Computed values

- MnCu2Te2 (space group F-43m): r2SCAN shifted to the HSE06 gap α at 589 nm (direct transitions only) 24 per μm, maximum theoretical PV efficiency for a 0.5-micrometer-thick absorber (direct absorption only) 30.8 %
- Ag3Ge5P6 (space group I-43m): r2SCAN shifted to the HSE06 gap α at 589 nm (direct transitions only) 19 per μm, maximum theoretical PV efficiency for a 0.5-micrometer-thick absorber (direct absorption only) 28.8 %
- Cr4FeCuSe4S4 (space group F-43m): r2SCAN shifted to the HSE06 gap α at 589 nm (direct transitions only) 71 per μm, maximum theoretical PV efficiency for a 0.5-micrometer-thick absorber (direct absorption only) 15.6 %
- half-Heusler NiTiSi: r2SCAN shifted to the HSE06 gap α at 589 nm (direct transitions only) 60 per μm, maximum theoretical PV efficiency for a 0.5-micrometer-thick absorber (direct absorption only) 12.7 %
- CuTlCs2F6 (space group Fm-3m): r2SCAN shifted to the HSE06 gap α at 589 nm (direct transitions only) 16 per μm, maximum theoretical PV efficiency for a 0.5-micrometer-thick absorber (direct absorption only) 28.6 %
- RhCuRb2F6 (space group Fm-3m): r2SCAN shifted to the HSE06 gap α at 589 nm (direct transitions only) 37 per μm, maximum theoretical PV efficiency for a 0.5-micrometer-thick absorber (direct absorption only) 20.7 %
- CuInCr4Se8 (space group F-43m): r2SCAN shifted to the HSE06 gap α at 589 nm (direct transitions only) 28 per μm, maximum theoretical PV efficiency for a 0.5-micrometer-thick absorber (direct absorption only) 12.3 %
- Ca3SbBr3 (space group Pm-3m): r2SCAN+rVV10 shifted to the HSE06 gap α at 589 nm (direct transitions only) 0.00 per μm, maximum theoretical PV efficiency for a 0.5-micrometer-thick absorber (direct absorption only) 13.2 %
- VScSr2O6 (space group Fm-3m): r2SCAN shifted to the HSE06 gap α at 589 nm (direct transitions only) 0.00 per μm, maximum theoretical PV efficiency for a 0.5-micrometer-thick absorber (direct absorption only) 4.5 %
- K2UTcO6 (space group Fm-3m): r2SCAN shifted to the HSE06 gap α at 589 nm (direct transitions only) 0.00 per μm, maximum theoretical PV efficiency for a 0.5-micrometer-thick absorber (direct absorption only) 8.4 %